First-principles data

PBEsol gives MgTlSbBr6 (P312) (at 0.5 GPa) a cell volume per atom of 32.9 Å³ per atom.

r2SCAN+D3(BJ) predicts that Pt5SSe4Te5 (P3m1) has a cell volume per atom of 22.1 Å³ per atom.

PBEsol gives MgSn2As2 (Cmc21) (-1% uniaxial strain along [100]) a cell volume per atom of 23.9 Å³ per atom.

SG4 gives CeCs2Br6 (P-3m1) a cell volume per atom of 37.9 Å³ per atom.

BEEF-vdW gives CSe2 (R-3c) (at 1 GPa) a cell volume per atom of 31.3 Å³ per atom.

PET-OMat-S (machine-learned potential) predicts that Y3PdZn2 (P4/mmm) has a cell volume per atom of 22.4 Å³ per atom.

r²SCAN predicts that ZnPt3V2 (P4/mmm) (+0.8% biaxial strain in the (110) plane) has a cell volume per atom of 14.2 Å³ per atom.

LDA predicts that Al2W3Ti3C4 (P3m1) has a cell volume per atom of 11.8 Å³ per atom.